binary-encounter-Bethe (BEB) theory on G0W0 levels//ωB97X-D3(BJ) predicts that gaseous Co(acac)2 (name: bis(acetylacetonato)cobalt) (remark: not checked against measurements) has a total electron-impact ionization cross section at 10 eV of 0.501 Å², a total electron-impact ionization cross section at 12 eV of 1.62 Å², a total electron-impact ionization cross section at 15 eV of 4.34 Å², a total electron-impact ionization cross section at 20 eV of 11.3 Å², a total electron-impact ionization cross section at 30 eV of 22.0 Å² and a total electron-impact ionization cross section at 50 eV of 31.8 Å². binary-encounter-Bethe (BEB) theory on G0W0 levels//ωB97X-D3(BJ) predicts that gaseous RuF(CO)2 (name: dicarbonylfluororuthenium) (remark: not checked against measurements) has a total electron-impact ionization cross section at 10 eV of 0.00943 Å², a total electron-impact ionization cross section at 12 eV of 0.482 Å², a total electron-impact ionization cross section at 15 eV of 1.45 Å², a total electron-impact ionization cross section at 20 eV of 3.68 Å², a total electron-impact ionization cross section at 30 eV of 7.50 Å² and a total electron-impact ionization cross section at 50 eV of 11.0 Å². binary-encounter-Bethe (BEB) theory on G0W0 levels//ωB97X-D3(BJ) predicts that gaseous AlCl(OSiH3) (name: chloro(siloxo)aluminium) (remark: not checked against measurements) has a total electron-impact ionization cross section at 10 eV of 0.139 Å², a total electron-impact ionization cross section at 12 eV of 0.432 Å², a total electron-impact ionization cross section at 15 eV of 2.00 Å², a total electron-impact ionization cross section at 20 eV of 5.02 Å², a total electron-impact ionization cross section at 30 eV of 8.92 Å² and a total electron-impact ionization cross section at 50 eV of 11.7 Å². binary-encounter-Bethe (BEB) theory on G0W0 levels//ωB97X-D3(BJ) gives gaseous GaH2Ph (name: dihydrido(phenyl)gallium) (remark: not checked against measurements) a total electron-impact ionization cross section at 10 eV of 0.226 Å², a total electron-impact ionization cross section at 12 eV of 1.22 Å², a total electron-impact ionization cross section at 15 eV of 3.35 Å², a total electron-impact ionization cross section at 20 eV of 7.33 Å², a total electron-impact ionization cross section at 30 eV of 12.9 Å² and a total electron-impact ionization cross section at 50 eV of 17.3 Å². binary-encounter-Bethe (BEB) theory on G0W0 levels//ωB97X-D3(BJ) gives gaseous YH2(OH) (name: dihydrido(hydroxo)yttrium) (remark: not checked against measurements) a total electron-impact ionization cross section at 10 eV of 0.220 Å², a total electron-impact ionization cross section at 12 eV of 1.11 Å², a total electron-impact ionization cross section at 15 eV of 2.62 Å², a total electron-impact ionization cross section at 20 eV of 4.54 Å², a total electron-impact ionization cross section at 30 eV of 6.59 Å² and a total electron-impact ionization cross section at 50 eV of 8.04 Å². binary-encounter-Bethe (BEB) theory on G0W0 levels//ωB97X-D3(BJ) predicts that gaseous Ru(PF3)5 (name: pentakis(trifluorophosphine)ruthenium) (remark: not checked against measurements) has a total electron-impact ionization cross section at 10 eV of 0.231 Å², a total electron-impact ionization cross section at 12 eV of 0.844 Å², a total electron-impact ionization cross section at 15 eV of 2.18 Å², a total electron-impact ionization cross section at 20 eV of 6.29 Å², a total electron-impact ionization cross section at 30 eV of 16.7 Å² and a total electron-impact ionization cross section at 50 eV of 27.7 Å². binary-encounter-Bethe (BEB) theory on G0W0 levels//ωB97X-D3(BJ) gives gaseous V(SMe)4 (name: tetrakis(methanethiolato)vanadium) (remark: not checked against measurements) a total electron-impact ionization cross section at 10 eV of 0.771 Å², a total electron-impact ionization cross section at 12 eV of 3.33 Å², a total electron-impact ionization cross section at 15 eV of 7.62 Å², a total electron-impact ionization cross section at 20 eV of 15.4 Å², a total electron-impact ionization cross section at 30 eV of 25.7 Å² and a total electron-impact ionization cross section at 50 eV of 32.8 Å². binary-encounter-Bethe (BEB) theory on G0W0 levels//ωB97X-D3(BJ) gives gaseous NbHEt4 (name: tetraethylhydridoniobium) (remark: not checked against measurements) a total electron-impact ionization cross section at 10 eV of 0.745 Å², a total electron-impact ionization cross section at 12 eV of 2.40 Å², a total electron-impact ionization cross section at 15 eV of 6.20 Å², a total electron-impact ionization cross section at 20 eV of 13.7 Å², a total electron-impact ionization cross section at 30 eV of 24.0 Å² and a total electron-impact ionization cross section at 50 eV of 31.4 Å². binary-encounter-Bethe (BEB) theory on G0W0 levels//ωB97X-D3(BJ) predicts that gaseous BMe2(CH2Ph) (name: (benzyl)dimethylborane) (remark: not checked against measurements) has a total electron-impact ionization cross section at 10 eV of 0.422 Å², a total electron-impact ionization cross section at 12 eV of 1.33 Å², a total electron-impact ionization cross section at 15 eV of 3.99 Å², a total electron-impact ionization cross section at 20 eV of 9.80 Å², a total electron-impact ionization cross section at 30 eV of 18.1 Å² and a total electron-impact ionization cross section at 50 eV of 24.5 Å². binary-encounter-Bethe (BEB) theory on G0W0 levels//ωB97X-D3(BJ) predicts that gaseous AlCl2(Me-amd) (name: dichloro(N,N'-dimethylacetamidinato)aluminium) (remark: not checked against measurements) has a total electron-impact ionization cross section at 10 eV of 0.136 Å², a total electron-impact ionization cross section at 12 eV of 0.788 Å², a total electron-impact ionization cross section at 15 eV of 3.43 Å², a total electron-impact ionization cross section at 20 eV of 8.97 Å², a total electron-impact ionization cross section at 30 eV of 16.9 Å² and a total electron-impact ionization cross section at 50 eV of 23.2 Å². binary-encounter-Bethe (BEB) theory on G0W0 levels//ωB97X-D3(BJ) gives gaseous Ti(NH2)2(NMe2)2 (name: diamidobis(dimethylamido)titanium) (remark: not checked against measurements) a total electron-impact ionization cross section at 10 eV of 0.878 Å², a total electron-impact ionization cross section at 12 eV of 2.27 Å², a total electron-impact ionization cross section at 15 eV of 5.15 Å², a total electron-impact ionization cross section at 20 eV of 11.3 Å², a total electron-impact ionization cross section at 30 eV of 19.8 Å² and a total electron-impact ionization cross section at 50 eV of 26.7 Å². binary-encounter-Bethe (BEB) theory on G0W0 levels//ωB97X-D3(BJ) gives gaseous BBr3(py) (name: tribromo(pyridine)boron) (remark: not checked against measurements) a total electron-impact ionization cross section at 10 eV of 0.298 Å², a total electron-impact ionization cross section at 12 eV of 2.41 Å², a total electron-impact ionization cross section at 15 eV of 6.46 Å², a total electron-impact ionization cross section at 20 eV of 12.8 Å², a total electron-impact ionization cross section at 30 eV of 21.3 Å² and a total electron-impact ionization cross section at 50 eV of 27.6 Å².